Calculated properties

When the reaction COOH* → CO* + OH* on Ni(111) is calculated with rev-vdW-DF2 (remark: not checked against measurements), the reaction energy at infinite separation of the adsorbed species is -1.06 eV.
When the reaction Rh(EtCp)(CO)* → Rh(EtCp)* + CO* on Rh(111) is calculated with rev-vdW-DF2 (remark: this method missed its lab check), the reaction barrier measured from the adsorbed reactant is 0.11 eV.
When HfCl4 adsorbed on a full inhibitor layer of CF3COOH (bound by CF3COOH + NH2* → C2O2F3* + NH3; 3.4 per nm²), less one molecule per cell, on amorphous Si$_{3}$N$_{4}$, surface groups: 4.3 NH$_{2}$/nm² + 4.3 NH/nm² (1.16 nm² surface unit cell) is calculated with ωB97M-V//r2SCAN+rVV10 (remark: not checked against measurements; one patch of a glass that a learned potential made; the slab has a lower form), the adsorption energy of the intact molecule, negative when bound is -1.17 eV.
We ran HSE06 on r2SCAN geometries on an O atom (bonded to 4 In at 2.16 to 2.23 Å) in amorphous multicomponent oxide with In, Ga and Zn cations in a mole ratio of 3:1:2 (undefected host, quenched structure no. 6) (remark: such values missed their lab check; a learned potential made the glass) and found that its C_Q(¹⁷O) is 3.01 MHz.
We ran r2SCAN+rVV10 on a gain peak (mostly the symmetric C-H stretch of CH3 bonded to N; the higher in wavenumber of 2 such) in the infrared difference spectrum (after less before, reacting groups only, field normal to the surface, 20 cm-1 line width) of the step O-H* + SiMe2(NMe2)2 → O-SiMe2(NMe2)* + HNMe2 on hydroxylated monoclinic HfO2(-111), with 2.3 terminal OH and 2.3 bridging OH per nm² (1.3 nm² cell) (remark: such values missed their lab check in r2SCAN+rVV10; the product may have lower forms) and found that its harmonic wavenumber is 2996 cm^-1.
We ran RPBE + transition-state theory with r2SCAN vibrations on interstitial Sc in ScSi [Cmcm] (remark: the same calculation in r2SCAN missed its lab check on diffusion in compounds) and found that its lg D of the migrating defect in the [100] direction (a axis), D in cm² s⁻¹, 300 °C is -8.0.
We ran HSE06 (relaxed in HSE06) on substitutional Cl on the O site in amorphous In-Zn-O (In:Zn = 2:1) (former O site (4 × In, originally 2.07, 2.15, 2.23, 2.52 Å), E$_{F}$ at CB edge, vs. 1/2 Cl$_{2}$ and 1/2 O$_{2}$) (remark: a learned potential made the glass; not checked against measurements; one site in one model; the ion has left its site, so it's more like an interstitial near a neutral vacancy; includes a lasting rearrangement of the glass) and found that its energy required to form the defect in charge state -1 is 2.85 eV.
We ran LAK with a full core hole on r2SCAN geometries on an O atom (neighbours Ga at 1.82 Å (which has 4 O), Ga at 1.98 Å (5 O), Ga at 2.00 Å (5 O)) in amorphous Ga2O3 (defect-free, quenched sample 4, 1 eV broadening, energy scale calibrated to ZnO's measured peak) (remark: not checked against measurements; a learned potential made the glass) and found that its cross section at the 1st of 4 maxima in the O K-edge NEXAFS spectrum is 0.99 Mb, its σ$_{abs}$ at O K-edge peak 2 of 4 is 0.78 Mb, its absolute height of the 3rd of 4 oxygen K-edge absorption peaks is 0.99 Mb and its cross section at the 4th of 4 maxima in the O K-edge XANES is 0.40 Mb.